Calculated properties

When a neutral Mo-on-Nb antisite in NbMo7 in R-3m (32-atom cell, Mo-rich) is calculated with r2SCAN+SOC (remark: doubtful: it includes the strain energy of another functional's geometry), the defect formation energy is -0.04 eV.
When a neutral Si monovacancy in CaFe2Si2 in I4/mmm (25-atom cell, chemical potentials of the pure elements) is calculated with MACE-MPA-0 (machine-learned potential), the defect formation energy is 2.99 eV.
When a neutral Sn-on-Yb antisite defect (11-fold site) in Yb2Sn in P6_3/mmc (supercell of 36 atoms, under tin-rich conditions) is calculated with SCAN (remark: doubtful: it includes the strain energy of another functional's geometry), the defect formation energy is -0.10 eV.
When a neutral Au-on-Ga antisite defect (site 3 of 3) in Y2Au3AgGa4 in P-4m2 (30-atom cell, chemical potentials of the pure elements) is calculated with HSE06 (remark: doubtful: it includes the strain energy of another functional's geometry), the defect formation energy is 0.85 eV.
When a neutral Mn monovacancy in MnRuFeAl in R3m (32-atom cell, chemical potentials of the pure elements) is calculated with r²SCAN (remark: doubtful: it includes the strain energy of another functional's geometry), the defect formation energy is 2.05 eV.
When a neutral As monovacancy (site 2 of 2) in Sr3Ga2As4 in C2/c (36-atom cell, chemical potentials of the pure elements) is calculated with r2SCAN+D3(BJ) (remark: doubtful: it includes the strain energy of another functional's geometry), the defect formation energy is 2.78 eV.
We ran r²SCAN on a neutral Al monovacancy (7-fold site) in LaY2Cu2Al7 in C2/m (36-atom cell, chemical potentials of the pure elements) and found that its defect formation energy is 2.26 eV.
We ran N12 on a neutral Fe-on-Co antisite in Hf2FeIr2CoGa2 in P-4m2 (32-atom cell, from the pure elements) (remark: doubtful: it includes the strain energy of another functional's geometry) and found that its defect formation energy is 0.18 eV.